Simulation summary

MgAl2P2 (P63/mmc) by MGGAC => computed band gap 0.5 eV
Cs2PdZnBr6 (I4/mmm) by r2SCAN => volume 33 Å³ per atom
NbS (P-6m2), +1.5% uniaxial strain along [1-100], other dimensions held by r2SCAN+D3(BJ) => density of states within about 0.2 eV of the Fermi level 0.599 states/eV per atom, mean Fermi velocity 5.759 10⁵ m/s, energy relative to the unstrained cell 3.389 meV/atom, uniaxial stress, positive in tension 4.479 GPa
W2Pd2AgAu (Imma) by OFR2 (remark: doubtful: it includes the strain energy of another functional's geometry) => energy of formation 0.0 eV per atom
Ca2FePbO6 (I4/m) by LDA (remark: not the ground state) => density of states within about 0.2 eV of the Fermi level 0.556 states/eV per atom, spin polarisation near the Fermi level -77.93 %, largest spin moment on one atom 1.836 μB
TiCo4Al3 (P4/mmm) by r2SCAN => lattice constant a 5.650 Å, lattice constant c 2.921 Å, density 6.492 g/cm³, mean distance to the nearest neighbour 2.474 Å, shortest distance from Co to its first shell of neighbours 2.474 Å, longest distance from Co to its first shell of neighbours 2.475 Å
SnSe2 (R-3m), +1% uniaxial strain along [11-20] by HSE06+D3 => computed smallest direct gap 1.404 eV, energy relative to the unstrained cell 0.785 meV/atom, uniaxial stress, positive in tension 0.933 GPa [experiment: unstrained SnSe2 (CdI2 type, P-3m1): smallest direct gap 1.97 eV (single crystal, 77 K, allowed direct transitions, optical absorption edge)]
Ca2MgPt4Ge3 (P-4m2), -2% biaxial strain in the (110) plane by HSE06 => density of states within about 0.2 eV of the Fermi level 0.383 states/eV per atom
AgIn3 (Pmmn) by LDA (remark: doubtful: it includes the strain energy of another functional's geometry) => energy of formation 0.0 eV per atom
alpha-TeVO4 (P21/c), +0.5% biaxial strain in the (100) plane by PBEsol => largest spin moment on one atom 0.986 μB, energy relative to the unstrained cell 0.275 meV/atom, mean in-plane stress, positive in tension 0.934 GPa
ZrNiCuSi2 (I-4m2) by r2SCAN+rVV10 => density of states within about 0.2 eV of the Fermi level 0.259 states/eV per atom
TaNbCo5Ni (P4/mmm) by PET-OMat-S (machine-learned potential) => elastic constant C44 152.8 GPa, Poisson's ratio (Hill average) 0.270, longitudinal speed of sound in a polycrystal 5.806 km/s, transverse speed of sound in a polycrystal 3.259 km/s, elastic Debye temperature 470.2 K
Ga3B3As4Sb2 (P3m1) by PET-OMAD-S (machine-learned potential) => lowest optical phonon at the zone centre (negative if imaginary) 40.45 cm⁻¹
InGa3Al4N8 (P3m1), at 12 GPa by PBEsol => hole mass (harmonic mean over directions) 0.808 m_e
cubic perovskite BaPbO3 by MS-B86bl => density of states within about 0.2 eV of the Fermi level 0.246 states/eV per atom
VNi2 (I4/mmm) by PBEsol => lowest optical phonon at the zone centre (negative if imaginary) 215.5 cm⁻¹
pre-perovskite PbTiO3, at 5 GPa by HSE06 => computed smallest direct gap 3.279 eV
Zr2Nb2B3 (C2/m) by PBEsol => lowest optical phonon at the zone centre (negative if imaginary) 153.7 cm⁻¹
lonsdaleite Si by r2SCAN => shear modulus (Hill average) 68.46 GPa, Young's modulus (Hill average) 166.4 GPa, elastic constant C11 200.2 GPa, elastic constant C12 53.20 GPa, elastic constant C13 35.39 GPa [experiment: Si (Fd-3m): shear modulus 66.7 GPa (298 K, Voigt-Reuss-Hill average), Young's modulus 165 GPa (bulk)]
CaF2 (Fm-3m), +3% biaxial strain in the (110) plane, other dimensions held by LDA => mean electron mass 0.54 electron masses
Sc5CoGa4 (P4/mmm), -3% biaxial strain in the (001) plane, other dimensions held by PBEsol => mean in-plane stress, positive in tension -6.867 GPa
YRhH6 (R-3m) by PBEsol => volume 8 Å³ per atom
CsLuTe2 (P63/mmc) by BEEF-vdW => energy of formation -1.3 eV per atom
Cd4SSe2Te (Pmm2), at 2 GPa by PBEsol => volume 28 Å³ per atom